Simulation summary

According to r²SCAN+D3(BJ), SrMgBr2 (space group R-3m) (remark: doubtful: it includes the strain energy of another functional's geometry) has a ΔH$_f$ of -1.55 eV atom⁻¹.
According to RPA@r²SCAN, IrGaGe (space group F$\bar{4}$3m) has a ΔH$_f$ of -0.24 eV atom⁻¹.
At the PBEsol level, Mg$_3$CdO$_4$ (space group P$\bar{6}$m2) shows a ΔH$_f$ of -2.25 eV atom⁻¹.
According to HSE06, Ti$_2$Zn$_3$Ga (space group Pmm2) (remark: doubtful: it includes the strain energy of another functional's geometry) has a ΔH$_f$ of -0.27 eV atom⁻¹.
According to WC, InHBr (space group C2/m) has a ΔH$_f$ of -0.49 eV atom⁻¹.
According to HSE06, OsPdBi (space group F$\bar{4}$3m) has a ΔH$_f$ of 0.74 eV atom⁻¹.
According to MACE-MPA-0 (machine-learned potential), Ba$_3$Mg$_3$Sb$_2$AsH$_3$ (space group R3) has a ΔH$_f$ of -0.79 eV atom⁻¹.
According to SCAN, Be$_5$STe$_4$ (space group Imm2) (remark: doubtful: it includes the strain energy of another functional's geometry) has a ΔH$_f$ of -0.56 eV atom⁻¹.
According to r²SCAN+rVV10, NiTaO$_4$ (space group I$\bar{4}$m2) (remark: doubtful: a missing or small moment may come from starting with too little spin, or none) has a ΔH$_f$ of -2.13 eV atom⁻¹.
According to PBEsol, Rb$_3$LaF$_6$ (space group C2/m) has a ΔH$_f$ of -3.26 eV atom⁻¹.
At the PBEsol level, Ca3Zn5O8 (space group P3m1) shows a ΔH$_f$ of -1.92 eV atom⁻¹.
At the HSE06+D3(BJ) level, SbP$_5$ (space group Cm) (remark: doubtful: it includes the strain energy of another functional's geometry) shows a ΔH$_f$ of 0.11 eV atom⁻¹.
At the LDA level, SrCaTe$_6$ (space group P$\bar{4}$) shows a ΔH$_f$ of -0.77 eV atom⁻¹.
At the LDA level, Sn$_3$Ge$_2$Pb (space group I$\bar{4}$m2) (remark: doubtful: it includes the strain energy of another functional's geometry) shows a ΔH$_f$ of 0.11 eV atom⁻¹.
At the LDA level, Ti$_2$WGe$_2$Si$_4$ (space group C222) shows a ΔH$_f$ of -0.51 eV atom⁻¹.
According to r²SCAN, Ba4PCl5 (space group Immm) has a ΔH$_f$ of -2.53 eV atom⁻¹.
At the r²SCAN level, Sr$_3$CdIn$_2$ (space group P4/mmm) shows a ΔH$_f$ of -0.47 eV atom⁻¹.
According to RPA@r²SCAN, C15 TaV$_2$ has a ΔH$_f$ of -0.10 eV atom⁻¹.
According to HSE06, SrNbO$_3$ (space group P4/mbm) (remark: doubtful: it includes the strain energy of another functional's geometry) has a ΔH$_f$ of -2.88 eV atom⁻¹.
At the PBEsol level, Pb$_2$HgSSe$_2$ (space group P3m1) shows a ΔH$_f$ of -0.26 eV atom⁻¹.
According to PBEsol, KBrCl$_2$ (space group P6$_3$/mmc) has a ΔH$_f$ of -1.13 eV atom⁻¹.
According to PET-MAD-S 1.6 (machine-learned potential), CsBrF2 (space group P63/mmc) has a ΔH$_f$ of -1.96 eV atom⁻¹.
According to SevenNet-0 (machine-learned potential), TaO2F (space group Imma) has a ΔH$_f$ of -3.02 eV atom⁻¹.
According to r²SCAN, WRu3O8 (space group Immm) has a ΔH$_f$ of -1.47 eV atom⁻¹.
According to r²SCAN, NbNiPd (space group I4mm) has a ΔH$_f$ of -0.29 eV atom⁻¹.
According to PET-OMat-S (machine-learned potential), BaCu$_2$Ni (space group R3m) has a ΔH$_f$ of -0.02 eV atom⁻¹.
At the optB86b-vdW level, AcLaTl$_2$Se$_3$S (space group Pm) (remark: doubtful: it includes the strain energy of another functional's geometry) shows a ΔH$_f$ of -1.49 eV atom⁻¹.
According to PBEsol, KNaCu$_2$Br$_4$ (space group I222) has a ΔH$_f$ of -1.02 eV atom⁻¹.
At the PBEsol level, HfZrVN$_3$ (space group P6$_3$mc) shows a ΔH$_f$ of -1.52 eV atom⁻¹.
According to AM05, Ga$_5$P$_2$As$_2$Sb (space group R3m) (remark: doubtful: it includes the strain energy of another functional's geometry) has a ΔH$_f$ of -0.28 eV atom⁻¹.
At the LDA level, NaSrScF$_6$ (space group P312) shows a ΔH$_f$ of -3.88 eV atom⁻¹.
According to HSE06, Li$_2$SiSe$_3$ (space group Cc) has a ΔH$_f$ of -0.99 eV atom⁻¹.